Crystal  Space group  Functional  Remark  Result
Al4CdO8Zn  #216  MACE-MPA-0 (machine-learned potential)  -  shear modulus (Hill average) 75.27 GPa; Young's modulus (Hill average) 197.5 GPa; highest zone-centre vibration of the computed cell 786.7 cm⁻¹; energy of mixing from CdAl2O4 and ZnAl2O4 in the Fd-3m structure 10.78 meV/atom; Poisson's ratio (Hill average) 0.312; longitudinal speed of sound in a polycrystal 7.589 km/s
C4Mo3Si  #215  PET-OMat-S (machine-learned potential)  -  shear modulus (Hill average) 44.19 GPa; Young's modulus (Hill average) 124.2 GPa; highest zone-centre vibration of the computed cell 687.4 cm⁻¹; energy of mixing from SiC and MoC in the F-43m structure 186.3 meV/atom; Poisson's ratio (Hill average) 0.405; longitudinal speed of sound in a polycrystal 6.715 km/s
ilmenite-type NaNbO3  R-3  DFT (PBE)  -  shear modulus (Hill average) 38.27 GPa; Young's modulus (Hill average) 98.59 GPa; elastic constant C11 192.3 GPa; elastic constant C12 91.63 GPa; elastic constant C13 27.28 GPa; elastic constant C33 94.07 GPa
RuCoNiCu  I-4m2  SevenNet-0 (machine-learned potential)  -  shear modulus (Hill average) 40.59 GPa; Young's modulus (Hill average) 114.1 GPa; elastic constant C11 234.4 GPa; elastic constant C12 191.0 GPa; elastic constant C13 186.8 GPa; elastic constant C33 222.1 GPa
GeMn2Si  #4  SevenNet-l3i5 (machine-learned potential)  -  shear modulus (Hill average) 64.68 GPa; Young's modulus (Hill average) 170.2 GPa
AlAsGa2InSb3  #6  PET-MAD-S 1.6 (machine-learned potential)  -  shear modulus (Hill average) 27.23 GPa; Young's modulus (Hill average) 69.00 GPa; highest zone-centre vibration of the computed cell 337.3 cm⁻¹; energy of mixing from AlInGa2Sb4 and AlInGa2As4 in the Pm structure 33.16 meV/atom
CdHgZn2SeS3  Pm  Stillinger-Weber (force field)  -  shear modulus (Hill average) 29.44 GPa; Young's modulus (Hill average) 77.72 GPa; highest zone-centre vibration of the computed cell 434.2 cm⁻¹; energy of mixing from CdHgZn2S4 and CdHgZn2Se4 in the Pm structure 12.98 meV/atom
As4Ge3O2Si  #1  MACE-MPA-0 (machine-learned potential)  -  shear modulus (Hill average) 21.54 GPa; Young's modulus (Hill average) 51.57 GPa; highest zone-centre vibration of the computed cell 696.2 cm⁻¹; energy of mixing from Si2As2O and Ge2As2O in the Cmc21 structure 2.553 meV/atom; Poisson's ratio (Hill average) 0.197; longitudinal speed of sound in a polycrystal 3.628 km/s
HfZrCO  R3m  MACE-MPA-0 (machine-learned potential)  -  shear modulus (Hill average) 104.4 GPa; Young's modulus (Hill average) 269.6 GPa; elastic constant C11 367.9 GPa; elastic constant C12 149.4 GPa; elastic constant C13 129.6 GPa; elastic constant C33 386.9 GPa
In2GeSiO7  Cm  DFT (PBEsol)  -  shear modulus (Hill average) 51.94 GPa; Young's modulus (Hill average) 137.8 GPa; Poisson's ratio (Hill average) 0.327; longitudinal speed of sound in a polycrystal 6.140 km/s; transverse speed of sound in a polycrystal 3.115 km/s; elastic Debye temperature 448.2 K
GaInP2  #8  GFN1-xTB (tight binding)  -  shear modulus (Hill average) 33.55 GPa; Young's modulus (Hill average) 87.14 GPa; Poisson's ratio (Hill average) 0.299; Vickers hardness (empirical estimate) 5.066 GPa; longitudinal speed of sound in a polycrystal 5.240 km/s; transverse speed of sound in a polycrystal 2.808 km/s
InGaSSe  P-3m1  PBE+D3(BJ)  -  shear modulus (Hill average) 17.64 GPa; Young's modulus (Hill average) 44.47 GPa; elastic constant C11 80.44 GPa; elastic constant C12 24.46 GPa; elastic constant C13 12.20 GPa
GeO16PbSi4Sn2  #8  MACE-MPA-0 (machine-learned potential)  -  shear modulus (Hill average) 111.1 GPa; Young's modulus (Hill average) 279.6 GPa; highest zone-centre vibration of the computed cell 833.0 cm⁻¹; energy of mixing from SnGeSi2O8 and SnPbSi2O8 in the Pm structure 12.88 meV/atom; Poisson's ratio (Hill average) 0.259; longitudinal speed of sound in a polycrystal 7.513 km/s
HfO4Sn  #12  SevenNet-l3i5 (machine-learned potential)  -  shear modulus (Hill average) 44.70 GPa; Young's modulus (Hill average) 123.0 GPa; Poisson's ratio (Hill average) 0.375; longitudinal speed of sound in a polycrystal 5.639 km/s; transverse speed of sound in a polycrystal 2.520 km/s; elastic Debye temperature 349.5 K
Ca6Ge2OS  #12  MACE-MPA-0 (machine-learned potential)  -  shear modulus (Hill average) 20.88 GPa; Young's modulus (Hill average) 54.37 GPa; highest zone-centre vibration of the computed cell 304.8 cm⁻¹; Poisson's ratio (Hill average) 0.302; longitudinal speed of sound in a polycrystal 5.040 km/s; transverse speed of sound in a polycrystal 2.685 km/s
AlAsGa3In2P5  #1  PET-MAD-S 1.6+D3(BJ) (machine-learned potential)  -  shear modulus (Hill average) 40.83 GPa; Young's modulus (Hill average) 103.4 GPa; highest zone-centre vibration of the computed cell 418.9 cm⁻¹; energy of mixing from In2Ga3AlAs6 and In2Ga3AlP6 in the C2 structure 3.572 meV/atom; Poisson's ratio (Hill average) 0.266; Vickers hardness (empirical estimate) 6.166 GPa
CHf4N3  #221  SevenNet-0 (machine-learned potential)  -  shear modulus (Hill average) 111.1 GPa; Young's modulus (Hill average) 291.4 GPa; energy of mixing from HfC and HfN in the Fm-3m structure -42.30 meV/atom; Poisson's ratio (Hill average) 0.312; longitudinal speed of sound in a polycrystal 5.501 km/s; transverse speed of sound in a polycrystal 2.877 km/s
AsCdPSn  #9  PET-OMat-S (machine-learned potential)  -  shear modulus (Hill average) 26.29 GPa; Young's modulus (Hill average) 66.79 GPa; highest zone-centre vibration of the computed cell 310.9 cm⁻¹; Poisson's ratio (Hill average) 0.270; longitudinal speed of sound in a polycrystal 4.076 km/s; transverse speed of sound in a polycrystal 2.287 km/s
BaBrSb  #43  DFT (PBEsol)  doubtful  shear modulus (Hill average) 6.22 GPa; Young's modulus (Hill average) 17.36 GPa; Poisson's ratio (Hill average) 0.395; longitudinal speed of sound in a polycrystal 2.682 km/s; transverse speed of sound in a polycrystal 1.119 km/s; elastic Debye temperature 112.3 K
Ge2N4Sn  #160  PET-MAD-S 1.6 (machine-learned potential)  -  shear modulus (Hill average) 129.0 GPa; Young's modulus (Hill average) 321.6 GPa; elastic constant C11 407.9 GPa; elastic constant C12 127.6 GPa; elastic constant C13 93.91 GPa; elastic constant C33 457.9 GPa
MgIn2TiN4  P-6m2  PET-OMat-S (machine-learned potential)  -  shear modulus (Hill average) 46.36 GPa; Young's modulus (Hill average) 125.0 GPa; elastic constant C11 219.1 GPa; elastic constant C12 169.8 GPa; elastic constant C13 85.52 GPa; elastic constant C33 165.4 GPa
SSe3Sn2  #11  PET-OMat-S+D3(BJ) (machine-learned potential)  -  shear modulus (Hill average) 19.01 GPa; Young's modulus (Hill average) 48.75 GPa; Poisson's ratio (Hill average) 0.282
In2N4ScY  #12  DFT (PBEsol)  -  shear modulus (Hill average) 95.99 GPa; Young's modulus (Hill average) 244.8 GPa; Poisson's ratio (Hill average) 0.275; longitudinal speed of sound in a polycrystal 6.701 km/s; transverse speed of sound in a polycrystal 3.734 km/s
Ge3N8Si2Sn  #6  PET-OMat-S+D3(BJ) (machine-learned potential)  -  shear modulus (Hill average) 67.15 GPa; Young's modulus (Hill average) 176.6 GPa; highest zone-centre vibration of the computed cell 978.0 cm⁻¹; energy of mixing from SnGe5N8 and SnSi5N8 in the Pm structure -0.898 meV/atom; Poisson's ratio (Hill average) 0.315; Vickers hardness (empirical estimate) 10.14 GPa